Simulation summary

With GGA-PBEsol, we obtain for Ag2CuSnS4 (space group No. 42) an enthalpy of formation of -0.25 eV per atom.
With r²SCAN, we obtain for SrNbSbO6 (space group Cm) an average of the 6 shortest interatomic distances from the Sr site of 2.528 Å.
Calculations on WMn2Si (space group Fm-3m) with r²SCAN yield a calculated band gap of 0.00 eV.
With r²SCAN, we obtain for YRuGa (space group No. 189) an enthalpy of formation of -0.55 eV per atom.
Calculations on ordered Cd0.6Hg0.4Se (space group No. 119) with PET-OMat-S (machine-learned potential) yield a mean atomic volume of 30.3 Å³ per atom.
Calculations on Ti2ZnPb (space group No. 123) (lattice fixed to that of Ti2ZnGa) with PET-MAD-S 1.6 (machine-learned potential) (remark: without LO-TO splitting) yield an ω_max(Γ) of 346 1/cm.
With DFT-LDA, we obtain for ordered Mg0.5Cd0.5HfO3 (space group No. 38) a calculated band gap of 3.21 eV.
With DFT-LDA, we obtain for NbRhIr2 (space group P4/mmm) a compression modulus of 340 GPa.
With GGA-PBEsol, we obtain for CaCdZn2S4 (space group Amm2) a lowest optical phonon frequency at Γ (imaginary shown as negative) of 44.69 1/cm, a mean high-frequency relative permittivity of 5.674 and a direction-averaged n(0) of 2.382.
Calculations on LaMnAs (space group No. 129) with rVV10 yield a polycrystalline shear wave velocity of 2.415 km s⁻¹ and a Debye temperature from elastic constants of 287.9 K.
With SevenNet-0 (machine-learned potential), we obtain for Y2Rh (space group No. 225) an enthalpy of formation of -0.58 eV per atom.
Calculations on VNb2Mn3 (space group No. 123) with GGA-PBEsol yield a mean atomic volume of 13.1 Å³ per atom.
Calculations on CoNiCuAl3 (space group No. 156) (under biaxial strain of +1.6% in the (11-20) plane, other dimensions fixed) with r²SCAN yield an average nearest-neighbour interatomic distance of 2.481 Å, a shortest bond length from Co to its first coordination sphere of 2.496 Å and a longest Co bond length in the first coordination shell of 2.906 Å.
Calculations on Pt3O8 (space group No. 148) with r²SCAN yield a lowest optical phonon frequency at Γ (imaginary shown as negative) of 159.1 1/cm.
Calculations on Pb3HgSnS5 (space group No. 160) with r²SCAN yield an orientationally averaged effective hole mass (harmonic average) of 0.366 mₑ.
Calculations on c-boron monophosphide (uniaxial strain ε = +2% along [110]) with CHGNet 0.3.0 (machine-learned potential) yield a strain energy E_s of 1.448 meV atom⁻¹ and a uniaxial stress (tension positive) of 1.926 GPa.
With HSE, we obtain for CdPb3Sn2Se4Te2 (space group No. 5) an enthalpy of formation of -0.47 eV per atom.
Calculations on Y2Si3 (space group No. 43) with PET-OMAD-S (machine-learned potential) (remark: without LO-TO splitting) yield an ω_max(Γ) of 330 1/cm.
With GGA-PBEsol, we obtain for Y2PdAg (space group P4/mmm) (-1% biaxial strain in the (110) plane) (remark: without LO-TO splitting) an ω_max(Γ) of 179 1/cm.
With TASK, we obtain for TiVO3 (space group No. 161) (remark: not the ground state) a largest local magnetic moment (spin contribution) of 2.440 Bohr magnetons.
Calculations on LiGaSSe (space group I212121) with r²SCAN+SOC yield a mean atomic volume of 21.6 Å³ per atom.
With GGA-PBEsol, we obtain for ZrGe2O6 (space group P-31m) (remark: without LO-TO splitting) an ω_max(Γ) of 744 1/cm.
With AM05, we obtain for Ni2AgCuIn2 (space group No. 156) (remark: doubtful: it includes the strain energy of another functional's geometry) an enthalpy of formation of 0.00 eV per atom.
With r²SCAN+rVV10, we obtain for HfTiSe2Te2 (space group P3m1) a DOS within ~0.2 eV of E_F of 0.268 states/eV per atom.